Calculated properties

monoclinic (P21/c) HfO2 with Sr on 6.25% of the cation sites and Nb on 12.5% of the cation sites, stress-free, one quasi-random Hf26Nb4Sr2O64 cell by DFT-r2SCAN (remark: not checked against measurements) -> energy difference from the polar Pca2_1 phase, E − E(Pca2_1) -69.5 meV per formula unit
the transition state of the gas-phase ligand exchange Cu(P(CH3)3)(acac) + SiH3N(CH3)2 → Cu(N(CH3)2)(P(CH3)3) + SiH3OC(CH3)(CHC(CH3)(O)), singlet path; acac: acetylacetonate by ωB97X-D3(BJ) -> Si-O distance (forming bond) 1.99 angstrom, Mayer bond order of the forming Si-O bond 0.49
aqueous cleavage of the Si-O bond of Si(OH)3-OSO2OH (a cluster model of SiO2 in sulfuric acid) by water (helped by NH3), 3 further explicit waters, etchant at 1 mol/L, an alternative to the lowest path found, associative path by LC-ωPBE-D3(BJ)/SMD//B3LYP-D4 (remark: this method missed its lab check) -> largest free energy barrier at 25 °C measured from the reactants or any preceding minimum 39.1 kJ/mol
aluminum monophosphide (AlP) in F-43m, Cd_Al at the Al core of the 30° Shockley partial dislocation, Burgers vector 1/6⟨112⟩, line along ⟨110⟩, glide plane (111), core structure: glide set, with its core atoms paired along the line, one defect per 15.5 Å of line by DFT-r2SCAN -> distance between cadmium and its closest atom in the bulk, charge -1 2.52 angstrom, Löwdin charge of Cd in the bulk, charge state -1 1.32 e
baddeleyite (zirconium(IV) oxide), Si atom occupying a Zr lattice site complexed with a Ti atom occupying a Zr lattice site, in its lowest form at each charge by DFT-HSE06 (remark: the supercell may bias an open shell's anisotropy; not checked against measurements) -> (0/-1) charge transition level above the VBM at -1.5% hydrostatic volume change 3.724 eV, (0/-1) charge transition level above the VBM at +1.5% hydrostatic volume change 3.638 eV, (0/-1) charge transition level above the VBM at -2% biaxial strain in the (001) plane 3.887 eV, (0/-1) charge transition level above the VBM at +2% biaxial strain in the (001) plane 3.541 eV, ε(0/-1) − E_VBM under [100] uniaxial stress at -1% strain 3.712 eV, ε(0/-1) − E_VBM under [100] uniaxial stress at +1% strain 3.626 eV
amorphous In-Ga-O with In:Ga = 1:2, Ga atom (bonded to 5 O; 3.93 Å from the defect) at an O vacancy holding one H (charge -1; as H on metal; the missing O was bonded to 3 In and 1 Ga; nearest metals Ga at 1.8 Å, In at 2.2 Å, In at 2.4 Å, In at 2.7 Å and Ga at 2.8 Å) by HSE06 on r2SCAN geometries (remark: such values missed their lab check; a learned potential made the glass; metals trap two of the electrons, and in HSE06 such forms are almost never as stable as charge +1; includes a lasting rearrangement of the glass) -> gallium-71 quadrupolar coupling C_Q -27.8 MHz
clean Cu(110) surface, band of the rock of CH3 bonded to N (the 3rd highest in wavenumber of 4 such; one mode per cell) at the reacting site after the step SiMe3(NMe2) → SiMe3* + NMe2*, 1.1 nm² cell by DFT-PBEsol (remark: such values missed their lab check in r2SCAN+rVV10; the product may have lower forms) -> harmonic frequency 1051 1/cm
one additional Cl atom incorporated in an amorphous Al60Ti40 matrix, mean over cells, at the highest saddle of the easiest endless path by DFT-r2SCAN (remark: a learned potential made the glass) -> d_min(Cl–host) 2.26 angstrom, number of nearest neighbors of Cl 4
porous OSG (SiCOH) network of composition Si27C18O45H54 with three Si atoms for every two methyl groups, reaction Si-CH3 + CH3OH → Si-OCH3 + CH4 of one molecule with one Si-CH3 bond, at one 1.84 Å bond picked as typical, with the attacked Si bonded to 3 O and 1 C, and the leaving C to 3 H and 1 Si at angles of 109°, 111° and 112° to the bond by transition-state theory on r2SCAN+rVV10 (remark: not checked against measurements; the glass is a bond-switching model; no tunnelling or back reaction) -> log₁₀(k_0/s⁻¹) at 25 °C, with the zero-point term absorbed into the prefactor k_0 12.9, log₁₀ k (k in s⁻¹, from the reactant complex, 400 °C) -4.4, lg r at 400 °C (reaction frequency r per bond in s⁻¹, gas uptake equilibrated at 1 bar) -7.9, log₁₀(k_0/s⁻¹) at 400 °C, with the zero-point term absorbed into the prefactor k_0 11.8, log₁₀ k (k in s⁻¹, from the reactant complex, 900 °C) 2.2, lg r at 900 °C (reaction frequency r per bond in s⁻¹, gas uptake equilibrated at 1 bar) -2.5
titanium(IV) carbide (TiC) in Fm-3m, vacancy-mediated migration of Li, on Ti's site, paired with a vacancy of Ti, rich limits set by the pure elements or spontaneous vacancies, ignoring other compounds by RPBE on r2SCAN geometries (remark: the same calculation in r2SCAN missed its lab check; a lower path may be missing; diffusion in real samples may be far faster) -> activation energy for diffusion including vacancy formation in the titanium-rich limit 7.39 eV, activation energy for diffusion including vacancy formation in the carbon-rich limit 6.89 eV
diffusion of the pair of substitutional W and a vacancy on Si sites along the (110) twin boundary in MnP-type NiSi by RPBE (remark: not checked against measurements) -> defect formation energy at the boundary minus that of the same defect in bulk NiSi -1.65 eV
hafnium zirconate (HfZrO4) in Pc, La atom occupying a Zr lattice site complexed with a Sr atom occupying a Hf lattice site, polar orthorhombic phase, Hf and Zr in alternate (001) planes, charge 0, spin 1/2, about C1 symmetry, nucleus: Sr with 8 O at 2.31 to 3.11 Å, part of the defect, 5.73 Å from the atom with the most spin by PBEsol on HSE06 geometries (remark: the defect's images may have set the spin's place) -> ⁸⁷Sr quadrupolar coupling constant C_Q -46.7 MHz, atomic spin population (Voronoi partitioning) 0.000 electrons
sapphire (aluminum(III) oxide), Ca atom occupying an Al lattice site complexed with a Zr atom occupying an Al lattice site, charge -1, spin 1/2, about C3 symmetry, nucleus: Ca with 6 O at 2.09 to 2.29 Å, part of the defect, 2.84 Å from the atom with the most spin by r2SCAN on HSE06 geometries (remark: the isotropic part lacks core polarization) -> ⁴³Ca Fermi-contact hyperfine constant -3.00 MHz, anisotropic ⁴³Ca hyperfine constant b (A∥ = a + 2b) -0.72 MHz
gas-phase reaction SiH2I2 + H2O2 → SiH2IOOH + HI by PW6B95-D3(BJ)//ωB97X-D3(BJ) -> ΔH of reaction at 298 K -8.3 kJ/mol
N vacancy with added F near the Al2SiO5/GaN(0001) interface, 0.8 Å into the GaN from interface 2, the N face, (000-1), of GaN against Al2SiO5 by DFT-HSE06 (remark: one site in one model; includes a wider rearrangement of the stack; not checked against measurements) -> binding energy of F relative to an interstitial F 5.1 Å into the GaN, E_F at the VBM of GaN (positive = bound) 6.62 eV, ΔE_b (positive if bound) with respect to F_i 5.1 Å deep in the GaN, E_F at midgap(GaN) 4.91 eV
hydroxylated (-111) face of monoclinic-phase HfO2 with singly coordinated OH at 2.3 nm⁻² and bridging OH at 2.3 nm⁻², band of the Mo-O stretch of O bonded to Mo (one mode per cell) at the reacting site after the step O-H* + MoF6 → O-MoF5* + HF, 1.3 nm² cell by rev-vdW-DF2 (remark: such values missed their lab check in r2SCAN+rVV10; other bonds also changed, which the equation doesn't show; the product may have lower forms) -> harmonic frequency 975 1/cm
clean InAs (110) facet, neutral Mg atom on In's site, 1.57 nm² cell by HSE06-D3(BJ)//r2SCAN+rVV10 (remark: r2SCAN+rVV10 missed its lab check; its electronic state is in doubt) -> E_seg (layer 6 → top layer), negative if favorable -0.16 eV, energy change on moving the atom from the sixth layer to the second layer 0.04 eV, total-energy difference E_3rd layer − E_6th layer 0.00 eV, energy change on moving the atom from the sixth to the fourth layer -0.01 eV
interstitial H near the interface of Al2O3 on Al0.25Ga0.75N(0001), 5.0 Å into the Al0.25Ga0.75N from interface 2, the N face, (000-1), of Al0.25Ga0.75N against Al2O3, bonded to 1 N at charge +1, bonded to 2 Al + 1 Ga at charge -1, Fermi level at the VBM of Al0.25Ga0.75N, against H2 molecules by DFT-r2SCAN (remark: one site in one model; not checked against measurements) -> E_f (q = +1) -0.85 eV, E_f (q = 0) 2.85 eV, E_f (q = -1) 4.25 eV
gaseous CuCp(NH3), name: ammine(cyclopentadienyl)copper by binary-encounter-Bethe (BEB) theory on G0W0 levels//ωB97X-D3(BJ) (remark: not checked against measurements) -> total electron ionization cross section at 50 eV 19.0 Å², total electron ionization cross section at 70 eV 20.3 Å², total electron ionization cross section at 100 eV 20.2 Å², total electron ionization cross section at 200 eV 17.0 Å², total electron ionization cross section at 500 eV 10.7 Å², total electron ionization cross section at 1000 eV 6.75 Å²
β-Si3N4(0001) bearing 6.0 NH2 groups and 6.0 NH groups per nm², reaction N-H* + Fe(iPr-amd)2 → N-Fe(iPr-amd)* + HiPr-amd (first ligand exchange; iPr-amd = N,N'-diisopropylacetamidinato), 1.50 nm² cell by HSE06-D3(BJ)//r2SCAN+rVV10 (remark: not checked against measurements) -> E_ads before reaction (negative = bound) -1.03 eV, E_rxn (separated products vs. separated reactants) 0.16 eV, energy of the separated products relative to the separated reactants, at the best site found -0.24 eV, energy change from separated reactants to products still adsorbed on the surface -0.66 eV, energy cost of desorbing the gaseous product from the surface 0.82 eV
rutile (titanium(IV) oxide), F atom occupying an O lattice site complexed with a F atom occupying an O lattice site, charge +1, spin 1/2, about C1 symmetry, nucleus: Ti with 6 O at 1.86 to 2.03 Å, 2.87 Å from the atom with the most spin by PBEsol on HSE06 geometries (remark: not checked against measurements; this charge is never the stable one) -> quadrupole coupling constant eQV_zz/h for titanium-47 23.9 MHz
wurtzite gallium mononitride, Ca atom occupying a Ga lattice site complexed with a Cd atom occupying a Ga lattice site, net spin 1 μB at charge -1 and 0 μB at charge -2, in a metastable form at charge -2 by r2SCAN + one-dimensional multiphonon theory with HSE06 coupling (remark: the pair isn't bound at some charges; other routes probably dominate; such values missed their lab check badly, and real capture can be far faster) -> σ_n(T = 300 K) for direct multiphonon capture of an electron at a defect of charge -1 2.6e-22 cm²
germanium-I, substitutional C complexed with substitutional N, net spin 0 μB at charge -1 and 1 μB at charge -2, in a metastable form at charge -1 by HISS + one-dimensional multiphonon theory with HSE06 coupling (remark: it has rearranged away from the named sites; one charge is never the lowest (negative U); other routes probably dominate; such values missed their lab check badly, and real capture can be far faster) -> σ_n(T = 300 K) for direct multiphonon capture of an electron at a defect of charge -1 2.3e-19 cm²
aqueous Si(OH)F2-OSiH3 + HF reaction (Si–O cleavage, SiO2 cluster model), 2 further explicit waters, etchant at 1 mol/L, associative path by ωB97M-V/SMD//B3LYP-D4 (remark: this method missed its lab check; the change with temperature is unreliable) -> largest free energy barrier at 80 °C measured from the reactants or any preceding minimum 45.3 kJ/mol, log10 of the pseudo-first-order Eyring rate constant per bond in s⁻¹ at 80 °C and 1 mol/L etchant 6.2
Y3Al5O12 garnet, B atom occupying an Y lattice site by DFT-HSE06 (remark: this charge state isn't settled) -> d_NN(B–O) at q = +3 1.49 angstrom, B off-site displacement, q = +3 1.05 angstrom
zinc-blende InP in F-43m, O on P's site next to interstitial H, charge +1, spin 1/2, about C3v symmetry, nucleus: In with 4 P at 2.55 to 2.56 Å, 6.19 Å from the atom with the most spin, mean of 3 alike by PBEsol on HSE06 geometries (remark: this charge is never the stable one) -> atomic spin population (Voronoi partitioning) 0.014 electrons
Fe monomer at an A step (square microfacet) on Ir(111) by transition-state theory on r2SCAN+rVV10 (remark: this method missed its lab check on barriers) -> per-path rate constant for adatom hopping on the terrace at 25 °C 1.7e+08 s⁻¹, per-path rate constant for adatom hopping on the terrace at 100 °C 1.2e+09 s⁻¹, per-path rate constant for adatom hopping on the terrace at 250 °C 1.1e+10 s⁻¹, per-path rate constant for adatom hopping on the terrace at 400 °C 4e+10 s⁻¹
WCl5 adsorbate on a tetragonal WSi2(112) slab with Si termination and a pre-existing W adlayer of 18.5 atoms nm⁻², 1.24 nm² cell by optB88-vdW//rev-vdW-DF2 (remark: the same calculation in rev-vdW-DF2 missed its lab check on clean surfaces; an adsorbed state may be short-lived; it may split as it lands; the layer is metastable) -> surface binding energy of the adsorbate, E_b (negative if bound) -7.91 eV, adsorption energy relative to that on the clean surface (positive = destabilized) -5.02 eV
amorphous InGaZnO_x (In/Ga/Zn molar ratio 3/1/1), In atom (bonded to 5 O; 3.69 Å from the defect) at an O vacancy (charge +2; the missing O was bonded to 1 In and 2 Ga; nearest metals Ga at 2.1 Å, Ga at 2.2 Å, In at 2.8 Å, In at 3.4 Å and In at 3.5 Å) by HSE06 on r2SCAN geometries (remark: such values missed their lab check, which had only other elements; a learned potential made the glass) -> nuclear quadrupole interaction constant C_Q(¹¹⁵In) -175 MHz
complex of one oxygen vacancy and 2 fluorine atoms near the interface of amorphous Al2O3 on single-layer MoS2, 1.5 Å into the amorphous Al2O3 from interface 1 by r2SCAN+rVV10 (remark: one site in one model; shallow levels aren't counted) -> lowest-energy charge state throughout the monolayer MoS2 gap 0.00 e
the reaction N2H4* → NH2NH* + H* on Rh(100) by rev-vdW-DF2 (remark: this method missed its lab check) -> energy barrier for the surface reaction from the adsorbed initial state 0.78 eV, transition-state energy relative to the gas-phase reactant -0.90 eV
Ru(0001), with a quarter layer of O in hcp hollows (2×2), band of the antisymmetric N-C stretch of CH3 bonded to N (the higher in wavenumber of 2 such; 2 modes per cell) at the reacting site after the step Ti(NMe2)4 → Ti(NMe2)3* + NMe2*, 1.0 nm² cell by rev-vdW-DF2 (remark: not checked against measurements; the product may have lower forms) -> IR intensity per cell with the field normal to the surface 16 km/mol